r2SCAN+rVV10 run on P (241) (C2/m) finished: surface energy = 0.15 J/m^2
r2SCAN+rVV10 run on fcc Ca (110) (Fm-3m) finished: surface energy = 0.65 J/m^2
r2SCAN+rVV10 run on Bi3Pb5 (111) (I4/mcm) finished: surface energy = 0.48 J/m^2
r2SCAN+rVV10 run on WPd4 (R-3m), (0001) surface finished: surface energy = 1.73 J/m^2
r2SCAN+rVV10 run on ScSb15Br48 (11-1) (Cm) finished: surface energy = 0.19 J/m^2
DFT (r2SCAN) run on SnHg2Dy5 (001) (I4/mcm) finished: surface energy = 1.08 J/m^2
DFT (r2SCAN) run on half-Heusler ScPdSb (F-43m), (310) surface finished: surface energy = 1.37 J/m^2
r2SCAN+rVV10 run on Ga2Cu2Te3Se (110) (C2) finished: surface energy = 0.55 J/m^2